- hexagonal Sr3Ba2As3 (space group P63/mcm): r²SCAN+rVV10 partial DOS of Ba 5d states at EF per eV and Ba atom 0.037, partial DOS of Sr 4d states at EF per eV and Sr atom 0.16, partial DOS of As 4s states at EF per eV and As atom 0.004, partial DOS of As 4p states at EF per eV and As atom 0.029
- B2 ZnLu: r2SCAN meta-GGA partial DOS of Lu 5d states at EF per eV and Lu atom 0.98, partial DOS of Lu 4f states at EF per eV and Lu atom 0.001, partial DOS of Zn 3d states at EF per eV and Zn atom 0.019